{"compound": "Co1 Fe4 Ir7", "space_group": "Cmmm, no. 65", "method": "r2SCAN", "remark": "not the ground state; doubtful", "formation enthalpy [eV per atom]": 0.0}
{"compound": "In2 S1 Se1", "space_group": "P4/mmm, no. 123", "system": "1/1 superlattice", "method": "r2SCAN", "formation enthalpy [eV per atom]": -0.5}
{"compound": "BaGaSb", "space_group": "P3m1", "method": "RPA@r²SCAN", "formation enthalpy [eV per atom]": -0.8}
{"compound": "Ag2 Al1 In1 La1", "space_group": "I4mm, no. 107", "system": "3/3 superlattice", "method": "r2SCAN", "formation enthalpy [eV per atom]": -0.4}
{"compound": "In1 Sb4 Tl1", "space_group": "P6/mmm, no. 191", "system": "2/2 superlattice", "method": "LDA", "formation enthalpy [eV per atom]": 0.1}
{"compound": "Cs1 O2 Sc1", "space_group": "R-3m, no. 166", "method": "PBEsol", "formation enthalpy [eV per atom]": -2.7}
{"compound": "scandium sesquitelluride", "space_group": "I4_1md, no. 109", "method": "WC", "remark": "doubtful: it includes the strain energy of another functional's geometry", "formation enthalpy [eV per atom]": -0.8}
{"compound": "Cu1 Mo1 Ti1", "space_group": "P4/nmm, no. 129", "method": "SevenNet-l3i5 (machine-learned potential)", "formation enthalpy [eV per atom]": -0.2}